Calculated properties

formula & case & method & remark & r(C-Hf) at the TS, bond formed [angstrom] & r(Al-F) at the TS, bond formed [angstrom] & Al-C separation at the saddle point (bond broken in the reaction) [angstrom] & F-Hf separation at the saddle point (bond broken in the reaction) [angstrom] & ν_imag of the transition state (lower bound) [cm⁻¹] \\
\hline
HfF4(100) & ligand transfer F* + Al(CH3)3 → CH3* + AlF(CH3)2, which hands CH3 to a top Hf atom (originally bonded to 6 F; already with 1 CH3 in place of as many F), 1.52 nm² cell & r²SCAN+rVV10 & the saddle may be that of another motion & 2.24 & 1.78 & 3.49 & 2.10 & 45 \\
fluorine-terminated m-HfO2(-111) with a F surface density of 18.3 nm⁻² & ligand transfer F* + Al(CH3)3 → CH3* + AlF(CH3)2, which hands CH3 to a top Hf atom (originally bonded to 5 F and 3 O; already with 1 CH3 in place of as many F), in-plane supercell area: 1.31 nm2 & r²SCAN+rVV10 & the starting surface has a lower form; the surface is metastable, as it has a lower form & 2.59 & 1.92 & 2.10 & 2.06 & 266 \\